Simulation summary

With HSE, we obtain for a Fe-on-Hf substitution in zircon-type HfSiO4 (charge -1, spin 5/2, about D2d symmetry, nucleus: Fe with 8 O at 2.07 to 2.32 Å, part of the defect and with the most spin) (remark: transition-metal guests' couplings missed their lab check; the orbital term is left out, and may be large) a principal ⁵⁷Fe hyperfine value (smallest in size) of -22.0 MHz, a principal ⁵⁷Fe hyperfine value (middle in size) of -22.0 MHz, a principal ⁵⁷Fe hyperfine value (largest in size) of -22.5 MHz and a core-polarization part of the isotropic ⁵⁷Fe hyperfine coupling of -30.9 MHz.

With HSE, we obtain for Fe on La's site in hexagonal La2O3 (space group P-3m1) (charge +2, spin 7/2, about Cs symmetry, nucleus: Fe with 4 O at 1.91 Å, part of the defect and with the most spin) (remark: transition-metal guests' couplings missed their lab check; the orbital term is left out, and may be large) a principal ⁵⁷Fe hyperfine value (smallest in size) of -12.7 MHz, a principal ⁵⁷Fe hyperfine value (middle in size) of -12.8 MHz, a principal ⁵⁷Fe hyperfine value (largest in size) of -12.8 MHz and a core-polarization part of the isotropic ⁵⁷Fe hyperfine coupling of -20.2 MHz.

Calculations on the complex formed by a Fe-on-Ga substitution and a Li-on-Ga substitution in β-Ga2O3 (charge -2, spin 5/2, on the Ga site with 6 O at a mean 2.00 Å and the Ga site with 6 O at a mean 2.00 Å, about C1 symmetry, nucleus: Fe with 6 O at 1.86 to 2.24 Å, part of the defect and with the most spin) with HSE (remark: transition-metal guests' couplings missed their lab check; the orbital term is left out, and may be large) yield a principal ⁵⁷Fe hyperfine value (smallest in size) of -20.5 MHz, a principal ⁵⁷Fe hyperfine value (middle in size) of -20.8 MHz, a principal ⁵⁷Fe hyperfine value (largest in size) of -20.8 MHz and a core-polarization part of the isotropic ⁵⁷Fe hyperfine coupling of -29.6 MHz.